Q: What does PBEsol give for RuBC (P21/m) (2 + 2 superlattice)?
A: The D(E) averaged from about 0.4 eV below to about 0.4 eV above EF is 0.408 states/eV per atom.

Task: estimate the HSE06 result for orthorhombic Hf2CuPd (Pmm2) ((3+3) SL).
Answer: D(E) averaged from about 0.4 eV below to about 0.4 eV above EF 0.418 states/eV per atom

Q: What does HSEsol give for orthorhombic Ba2Ag4Zn2SiGe (Pmm2) ((1+1) SL)?
A: The D(E) averaged from about 0.4 eV below to about 0.4 eV above EF is 0.274 states/eV per atom.

Task: estimate the PBEsol result for orthorhombic Mn4Fe2AlGa (Pmmm) ((1+1) SL).
Answer: D(E) averaged from about 0.4 eV below to about 0.4 eV above EF 0.900 states/eV per atom, electron spin polarization in an energy window around EF 11.61 % and maximum site-projected spin moment 1.904 μ_B

Task: estimate the PBEsol result for TaN (P63/mmc).
Answer: D(E) averaged from about 0.4 eV below to about 0.4 eV above EF 0.178 states/eV per atom

Task: estimate the WC result for tetragonal Hf2Pd2Ni2ZnGa (P-4m2) ((1+1) SL).
Answer: D(E) averaged from about 0.4 eV below to about 0.4 eV above EF 0.607 states/eV per atom

Q: What does HSE06 give for tetragonal BaFeCoP2 (I-4m2)?
A: The D(E) averaged from about 0.4 eV below to about 0.4 eV above EF is 0.268 states/eV per atom.

Q: What does LDA give for cubic Laves phase lanthanum dialuminide?
A: The D(E) averaged from about 0.4 eV below to about 0.4 eV above EF is 0.590 states/eV per atom.